adsorbate-free β-Ga₂O₃(010), surface O atom (bonded to 2 Ga, and to Ga of the adsorbate; 0.4 Å above the adsorbate-free surface's top heavy atom) beside reacted GaEt3 (split into C4H10Ga (on O) and C2H5 (on Ga)), coverage 0.73 × 10¹⁴ cm⁻²; HSE06 ΔSCF on r2SCAN+rVV10 geometries (remark: its lab check passed, but had no case like this; the surface is metastable, as it has a lower form; other products may be lower); core-level O 1s binding energy (from the vacuum level of the adsorbate-free surface, calibrated to one measured line) 537.18 eV; core-level O 1s binding-energy shift (relative to the substrate's own line) 0.89 eV
substitutional Ru_Ti at the coincidence-site interface of C54-structure TiSi₂(001) with 3C-SiC(111) terminated by Si, one solute atom in 0.59 nm², cells matched 3:7 at the surfaces, in-plane twist 10.7°, SiC strains 1.6% and 1%, abc setting ordered shortest to longest; r2SCAN (remark: not checked against measurements; an idealized interface, with no sites tried inside the SiC); free-surface segregation energy from a substitutional site in bulk TiSi2 (negative if bound) (solute on the TiSi2 fracture surface) -0.50 eV
interstitial H in amorphous In-Ge oxide (In:Ge = 5:1), 155-atom sample no. 1; HSE06 (relaxed in HSE06) (remark: a learned potential made the glass; the activation energy is too high, to judge by measurements on In-Ga-Zn oxides); long-range migration barrier from the deepest site (charge +1) 0.92 eV
non-crystalline Ga-Zn oxide of metal composition Ga:Zn = 1:1, Zn atom (neighbours O at 1.94, 1.95 and 2.13 Å; H at 1.64 Å; nearest metal Ga at 2.99 Å; 1.64 Å from the defect) at interstitial H (charge -1; as H on metal; nearest metals Zn at 1.6 Å, Zn at 1.6 Å, Ga at 2.7 Å, Ga at 3.0 Å and Ga at 3.4 Å); LAK on r2SCAN geometries (remark: such values missed their lab check; a learned potential made the glass; usually not the lowest form at this charge; includes a lasting rearrangement of the glass); quadrupole coupling C_Q of ⁶⁷Zn 19.0 MHz; field-gradient asymmetry η 0.69
SiF₃ adsorbed on CoSi₂(110) exposing both Co and Si atoms; optB88-vdW//rev-vdW-DF2 (remark: the same calculation in rev-vdW-DF2 missed its lab check); formation energy (against HF(g), SiH4(g) and H2(g)) -4.78 eV
amorphous mixed oxide of indium, gallium and zinc in the atomic proportions 5:1:6, Zn atom (bonded to 4 O at 1.94 to 2.05 Å) (the lower in coupling of 2 such), quenched, defect-free, sample ID 6; r2SCAN (remark: such values missed their lab check; a learned potential made the glass); quadrupole coupling C_Q of ⁶⁷Zn 19.7 MHz; field-gradient asymmetry η 0.33
amorphous Si₃N₄ (NH₂: 4.3 nm⁻², NH: 4.3 nm⁻²), N atom (in a molecule with no bond to the surface; bonded to 2 C and Si; one of 2 alike) of intact adsorbed SiMe2(NMe2)2, coverage 0.86 × 10¹⁴ cm⁻²; PBEsol ΔSCF on r2SCAN+rVV10 geometries (remark: not checked against measurements; one small patch, and a learned potential made the glass; the surface is metastable, as it has a lower form); core-level N 1s binding-energy shift (relative to N bonded to 2 C and Si in gaseous SiMe2(NMe2)2) -0.66 eV
the transition state in the aqueous oxidation of the Si-H bond of Si-H on the dimer of a nine-atom cage cut from Si(100) and capped with H (a cluster model of silicon) by H2O2 with HCl, 3 further explicit waters, etchant at 1 mol/L, its parts already together, one-step oxidation; at this point: Si-O forms, H-O forms, Si-H breaks, O-O breaks and H transfer; B3LYP-D4/C-PCM; Si-H distance (bond to the leaving group) 1.570 Å; magnitude of the imaginary frequency 795 cm-1; Si-O distance (forming bond) 2.928 Å; angle between the forming bond and the bond to the leaving group 13 degrees
α-cristobalite SiO₂ (101) with silanol number α_OH = 4.9 nm⁻² (single silanols), C atom (in C5H5FeO3; bonded to H, 2 C and Fe; one of 3 alike) of the adsorbed product of the step O-Fe(C5H5)* + O3 → O-Fe(C5H5O3)* (earlier: FeCp2 binds at O-H and loses Cp as CpH), coverage 0.61 × 10¹⁴ cm⁻²; r2SCAN ΔSCF on r2SCAN+rVV10 geometries (remark: not checked against measurements; the product may have lower forms); initial-state part of the C 1s shift (relative to C bonded to H, 2 C and Fe in gaseous FeCp2) 0.80 eV
Rh(cyclohexa-1,3-diene)_ads + O_ads → Rh(cyclo[CH₂CHCHCHCHCH])_ads + OH_ads on the (211) facet of rhodium, chd: 1,3-cyclohexadiene; harmonic transition-state theory on rev-vdW-DF2 (remark: this method missed its lab check on barriers; an adsorbate's ring lies on the surface, and has nearly left its metal); log10 of the backward rate constant in s⁻¹ (300 °C, per site at unit coverages) -1.7
gaseous NbCl5(NCMe), name: (acetonitrile)pentachloroniobium; binary-encounter-Bethe (BEB) theory on Hartree-Fock orbitals with an ωB97M-V threshold (remark: not checked against measurements); total electron-impact ionization cross section at 12 eV 0.247 Å²; total electron-impact ionization cross section at 15 eV 2.71 Å²; total electron-impact ionization cross section at 20 eV 8.59 Å²; total electron-impact ionization cross section at 30 eV 16.7 Å²; total electron-impact ionization cross section at 50 eV 23.4 Å²; total electron-impact ionization cross section at 70 eV 24.8 Å²
perovskite KTaO3, (111) film at -2% biaxial strain, space group R-3m; LDA (remark: not checked against measurements); computed band gap 2.08 eV